Simulation summary

r2SCAN gives a Zn atom (bonded to 4 O; 2.53 Å from the defect) at interstitial H (charge +1; as a hydroxyl; nearest metals Zn at 2.5 Å, Zn at 2.5 Å, Zn at 2.5 Å, Zn at 2.9 Å and Ga at 2.9 Å) in amorphous oxide of Ga and Zn in the atomic ratio 1:2 (remark: such values missed their lab check; a learned potential made the glass) an electric quadrupole interaction constant C_Q(⁶⁷Zn) of 26.5 MHz and a ηQ of 0.20. HSE06 on r2SCAN geometries gives InGaZnO4 (R3m) with Ti on 11.1% of the Zn sites (1.4×10²¹ cm⁻³) (crystal with Ga and Zn in separate layers, periodic array of neutral dopants, at the undoped r2SCAN lattice, no spin-orbit coupling) (remark: not checked against measurements; the Fermi level is uncertain) an EF − E_CBM of 1.334 eV. rev-vdW-DF2 on r2SCAN+rVV10 geometries gives the reaction Si-CH3 + CH3OH → Si-OCH3 + CH4 of one molecule with one Si-CH3 bond in Si27C18O45H54 supercell representing low-k OSG (SiCOH) with 2 terminal methyls per 3 Si (attack at the Si of one SiO3C1 unit, 1.85 Å bond taken as typical, leaving C attached to 3 H and 1 Si at 111°, 111° and 111° to this bond) (remark: the same calculation in r2SCAN+rVV10 missed its lab check on reaction energies; the glass is a bond-switching model) a final-state energy relative to the free reactant molecule and pristine glass (by-product in the gas phase, negative if exoergic) of -1.18 eV. HSE06 predicts that O-deficient t-ZrO2 (P42/nmc) with 3.12% of O sites vacant and uncompensated (Zr32O62 periodic cell, no epitaxial constraint, relaxed lattice) (remark: the same calculation in r2SCAN+rVV10 missed its lab check) has an orientationally averaged static dielectric constant, clamped cell of 50.4, a lowest principal clamped static permittivity ε^S of 18.6, an intermediate principal value of the clamped static dielectric tensor of 65.2 and a highest principal component of the static clamped-strain permittivity of 67.4.